Calculated properties

transition-state theory on r2SCAN+rVV10 run on a-SiO2 slab with 4.1 surface OH per nm², reaction [C4H10O3P]* + Ru(dmbd)(CO)3 → [C4H10O3P]Ru(dmbd)(CO)2* + CO (Ru(dmbd)(CO)3 = tricarbonyl(2,3-dimethylbutadiene)ruthenium) at a full inhibitor layer of butylphosphonic acid (bound by BuPO3H2 + OH* → PC4H10O3* + H2O; 3.4 per nm²), at a gas pressure of 10 Pa, in a 1.45 nm² simulation cell (remark: not checked against measurements; one patch of a glass that a learned potential made; the slab has a lower form; with estimated vibrations) finished: Arrhenius activation energy of desorption of the gaseous product (250 °C) = 0.22 eV, log10 of the prefactor of desorption of the gaseous product in s⁻¹ (250 °C) = 13.2, log10 of the rate constant of desorption of the gaseous product in s⁻¹ (250 °C) = 11.1